Calculated properties

| crystal | case | functional | remark | energy of the heaped or upright form less the flat-lying form [eV] |
|---|---|---|---|---|
| adsorbed Ti cluster of size n = 4 on Cu(100) | unreacted with the surface | r2SCAN+rVV10 | this method missed its lab check; its magnetic state differs between methods | 1.44 |
| Au_2/Si(100)-p(2×2), clean, asymmetric dimers | unreacted with the surface | HSE06+D3(BJ)//r2SCAN+rVV10 | the same calculation in r2SCAN+rVV10 missed its lab check; may include a change of the surface itself; a much lower form may have been missed; the program warned about an electronic state; the heaped form may be barely stable, or a saddle | 2.44 |
| supported Ta_4 cluster on bare α-Al2O3(0001) | unreacted with the surface | rev-vdW-DF2 | the same calculation in r2SCAN+rVV10 missed its lab check; the flat form isn't level | 0.56 |
| 3-atom Ir cluster on TiN(111), with a full layer of O in the places of the next N, and H on one O in three | unreacted with the surface | RPBE | the same calculation in r2SCAN+rVV10 missed its lab check; rests on an intact structure that is metastable against reacting with the surface; an idealized termination | -0.92 |
| a 5-atom Mo cluster on α-cristobalite SiO2(101) with 4.9 single silanols per nm² | unreacted with the surface | r2SCAN+rVV10 | this method missed its lab check; may include a change of the surface itself; rests on an intact structure that is metastable against reacting with the surface; the flat form isn't level | -2.19 |
| 3-atom Sb cluster on a free-standing MoS2 monolayer with 1/16 of the top-layer S atoms removed | unreacted with the surface | r2SCAN+rVV10 | this method missed its lab check; the flat form isn't level | -0.80 |
| a 6-atom Ta cluster on Ir(111) | unreacted with the surface | DFT-PBEsol | the same calculation in r2SCAN+rVV10 missed its lab check; a larger cell may hold a lower, longer shape | 0.71 |
| cluster of 6 Co atoms on the bare GaN(10-10) surface | unreacted with the surface | rev-vdW-DF2 | the same calculation in r2SCAN+rVV10 missed its lab check; the flat form isn't level | -0.10 |
| adsorbed Au cluster of size n = 3 on Ru(0001) | unreacted with the surface | DFT-PBEsol | the same calculation in r2SCAN+rVV10 missed its lab check | 1.13 |
| a 5-atom Co cluster on Mo(110) | unreacted with the surface | r2SCAN+rVV10 | this method missed its lab check; its magnetic state differs between methods | 0.80 |
| cluster of 4 Ag atoms on the bare TaC(100) surface | unreacted with the surface | DFT-PBEsol | the same calculation in r2SCAN+rVV10 missed its lab check | 0.42 |
| a 3-atom Ta cluster on monolayer WS2 | unreacted with the surface | rev-vdW-DF2 | the same calculation in r2SCAN+rVV10 missed its lab check; rests on an intact structure that is metastable against reacting with the surface | 1.07 |
| a 5-atom Sn cluster on Ti(0001) | unreacted with the surface | RPBE | the same calculation in r2SCAN+rVV10 missed its lab check; the slab's magnetism may be an artefact | 0.54 |
| cluster of 5 Mo atoms on the bare MgO(100) surface | unreacted with the surface | DFT-PBEsol | the same calculation in r2SCAN+rVV10 missed its lab check; the program warned about an electronic state; the flat form isn't level | -0.92 |
| a 2-atom Cu cluster on bare GaAs(110) | unreacted with the surface | r2SCAN+rVV10 | this method missed its lab check; an atom lies within the surface | 0.87 |
| 4-atom Au cluster on a θ-TaN(0001) slab whose next N plane is replaced entirely by NH | unreacted with the surface | r2SCAN+rVV10 | this method missed its lab check; a larger cell may hold a lower, longer shape; the program warned about an electronic state; the slab's magnetism may be an artefact; an idealized termination | -0.49 |
| 5-atom nickel nucleus on the surface of monolayer WSe2 | unreacted with the surface | rev-vdW-DF2 | the same calculation in r2SCAN+rVV10 missed its lab check; rests on an intact structure that is metastable against reacting with the surface; the flat form isn't level | -0.82 |
| a 6-atom Au cluster on bare Ge(100), with buckled dimers (p(2×2)) | unreacted with the surface | r2SCAN+rVV10 | this method missed its lab check; rests on an intact structure that is metastable against reacting with the surface | 0.75 |
| 2-atom molybdenum cluster supported on monolayer HfS2 in the 1T phase | unreacted with the surface | r2SCAN+rVV10 | this method missed its lab check; rests on an intact structure that is metastable against reacting with the surface | 0.41 |
| 6-atom bismuth nucleus on the clean monoclinic HfO2(-111) surface | unreacted with the surface | rev-vdW-DF2 | the same calculation in r2SCAN+rVV10 missed its lab check; the flat form isn't level | -1.28 |
| a 4-atom W cluster on Al(111) | unreacted with the surface | r2SCAN+rVV10 | this method missed its lab check; rests on an intact structure that is metastable against reacting with the surface | 1.04 |
| 4-atom copper nucleus on the surface of monolayer MoTe2 | unreacted with the surface | HSE06+D3(BJ)//r2SCAN+rVV10 | the same calculation in r2SCAN+rVV10 missed its lab check | 0.05 |